DFT results

According to DFT (PBEsol), ClCsO₃ (space group P2₁/m) has a density ρ of 3.259 g/cc, a ⟨d_NN⟩ of 1.823 Å, a cell length a of 5.174 Å, a lattice constant b of 5.972 Å, a c-axis lattice parameter of 7.527 Å and an angle β between the conventional lattice vectors a and c of 108.5 °. Measurements on ClCsO3 (hexagonal, R3m) find a density of 3.57 g/cm³ (298 K).